crystal & space group & case & theory & remark & result \\
\hline
La3V2N6 & I4/mmm & r2SCAN structure & HSE06 & - & ballistic conductance per area (across the (001) plane) 0.0312 ×10¹⁵ S/m²; ballistic conductance per area (across the (100) plane) 0.262 ×10¹⁵ S/m²; ballistic conductance per area (across the (110) plane) 0.279 ×10¹⁵ S/m²; ballistic conductance per area (across the (101) plane) 0.257 ×10¹⁵ S/m²; ballistic conductance per area (across the (111) plane) 0.276 ×10¹⁵ S/m² \\
gas-phase reaction CrCp(CO)2(NO) → Cr(CO)2(NO) + Cp & - & - & a collision-limit estimate on PBE0-D3(BJ) & not checked against measurements; the functionals disagree widely & log10 of an upper bound on the high-pressure rate constant in s⁻¹ (200 °C) -23.5; log10 of an upper bound on the high-pressure rate constant in s⁻¹ (300 °C) -15.5; log10 of an upper bound on the high-pressure rate constant in s⁻¹ (400 °C) -9.9 \\
isolated neutral Al–Sn atom pair & - & lowest electronic state found, relative to the separate atoms & scalar-relativistic r2SCAN & not checked against measurements & interaction energy (1.2 Å apart) 46.25 eV; interaction energy (1.3 Å apart) 31.20 eV; interaction energy (1.4 Å apart) 21.17 eV; interaction energy (1.5 Å apart) 14.24 eV; interaction energy (1.6 Å apart) 9.347 eV; interaction energy (1.8 Å apart) 3.340 eV \\
Zr(N(CH3)2)2 adsorbed on Si-terminated ZrSi2(021) (axes c < a < b) & - & - & RPBE//rev-vdW-DF2 & the same calculation in rev-vdW-DF2 missed its lab check & formation energy (against Zr(s), CH4(g), NH3(g) and H2(g)) 3.00 eV \\
Ir(CH$_3$)F$_5$(ads) → IrF$_5$(ads) + CH$_3$(ads) on mixed-terminated (Al/Ir) IrAl(110) & - & - & optB88-vdW//rev-vdW-DF2 & this method puts whole depositions too far uphill & reaction energy (each species adsorbed separately) -1.29 eV \\
α-Al$_2$O$_3$ & - & Cl$_\text{O}$-V$_\text{Al}$ associate, charge -1, spin 1/2, about C1 symmetry, nucleus: Al with 6 O at 1.85 to 1.97 Å, 3.01 Å from the atom with the most spin & HSE06 & the isotropic part lacks core polarization & principal ²⁷Al hyperfine value (smallest in size) -1.23 MHz; principal ²⁷Al hyperfine value (middle in size) -3.08 MHz; principal ²⁷Al hyperfine value (largest in size) -3.41 MHz \\
otherwise H-covered Si(001) with a (2×1) reconstruction & - & reaction SiH2* → Si* + H2(g) (elimination from an adsorbed fragment; the group's H leaves with one of its own H atoms) bridging neighbouring atoms of two dimers in one row (Si and Si), 2.36 nm² cell & transition-state theory on rev-vdW-DF2//r2SCAN+rVV10 & not checked against measurements & log10 of the rate constant of crossing the barrier in s⁻¹ (400 °C) 0.3; log10 of the rate constant of crossing the barrier in s⁻¹ (600 °C) 3.3; log10 of the rate constant of crossing the barrier in s⁻¹ (800 °C) 5.3; log10 of the rate constant of crossing the barrier in s⁻¹ (1000 °C) 6.6 \\
dissociation of adsorbed SiClOH into adsorbed OH and SiCl on Si-terminated hexagonal MoSi$_2$(10-11) & - & - & rev-vdW-DF2 & not checked against measurements & reaction energy (each species adsorbed separately) -0.20 eV \\
amorphous InGaZnO$_4$ cooled from the melt at 3 K/ps & - & In atom (bonded to 6 O at 2.07 to 2.42 Å), defect-free, quenched sample 4 & HSE06 on r2SCAN geometries & such values missed their lab check, which had only other elements; a learned potential made the glass & quadrupole coupling C_Q of ¹¹⁵In -268 MHz \\
half-monolayer (2×1) phase of O in triply coordinated sites on Mo(110) & - & surface Mo atom (bonded to O, H and 10 Mo; 1.1 Å below the adsorbate-free surface's top heavy atom) beside intact adsorbed B2H6, coverage 0.89 per nm² & r2SCAN ΔSCF on r2SCAN+rVV10 geometries & its lab check passed, but had no case like this; at best metastable, as a reacted form is lower & core-level Mo 3d5/2 binding energy (from the Fermi level, calibrated to one measured line) 228.05 eV; core-level Mo 3d5/2 binding-energy shift (relative to the substrate's own line) 0.15 eV; initial-state part of the Mo 3d5/2 shift (relative to the substrate's own line) 0.30 eV; final-state (screening) part of the Mo 3d5/2 shift (relative to the substrate's own line) -0.15 eV \\
baddeleyite (ZrO$_2$) & - & point defect B$_\text{Zr}$, charge -1, B relaxed off the site, like an interstitial beside a vacancy & HSE06 & - & on-site force constant of B (softest direction) 17.0 eV/Å²; on-site force constant of B (intermediate direction) 41.6 eV/Å²; on-site force constant of B (stiffest direction) 55.1 eV/Å² \\
Sc-substituted wurtzite AlN (16.7% cation-site substitution) & - & (0001) film at -1% biaxial strain, one quasi-random Al40Sc8N48 cell, uniform polarization reversal through the layered hexagonal structure & HSE06 on r2SCAN+rVV10 geometries & not checked against measurements & switching barrier 403.8 meV per formula unit \\
SiOCH model surface of methylated a-SiO$_2$ (2.8 Si-CH$_3$/nm², 1.4 OH/nm²) & - & Si2Cl6 adsorbed on a full inhibitor layer of (dimethylamino)trimethylsilane (bound by SiMe3(NMe2) + H* → SiC3H9* + C2H7N; 0.7 per nm²), 1.45 nm² cell & rev-vdW-DF2//r2SCAN+rVV10 & not checked against measurements; one patch of a glass that a learned potential made; the slab may have a lower form & molecular adsorption energy (negative if bound) -0.46 eV \\
Ga$_2$O$_3$ (amorphous) & - & O atom (of a hydroxyl; neighbours Ga at 1.96 Å (which has 4 O), Ga at 2.15 Å (6 O), Ga at 2.25 Å (5 O); H at 0.979 Å; 0.98 Å from the defect) at interstitial H (charge +1; as a hydroxyl; nearest metals Ga at 2.5 Å, Ga at 2.7 Å, Ga at 2.8 Å, Ga at 2.8 Å and Ga at 2.8 Å) & r2SCAN with a full core hole & such values missed their lab check; a learned potential made the glass & shift of the onset of the O K-edge absorption (relative to the same atom without the defect) 1.89 eV; shift of the centroid of the O K-edge absorption (relative to the same atom without the defect) 0.85 eV \\
gas-phase DEA channel Au(PH$_3$) + e⁻ → Au⁻ + PH$_3$ & - & - & CCSD(T)//ωB97X-D3(BJ) & not checked against measurements & thermochemical threshold energy at 0 K -1.42 eV \\
reaction NH* + O* → OH* + N* on N-terminated ε-TaN(10-11) & - & - & rev-vdW-DF2 & a much lower path may exist & N-H distance in the transition state (breaking bond) 1.36 Å; H-O distance in the transition state (forming bond) 1.16 Å; magnitude of the transition state's imaginary frequency (rigid slab) 1067 cm-1; net Bader charge on the adsorbate in the transition state -1.96 e; zero-point correction to the forward barrier -0.13 eV \\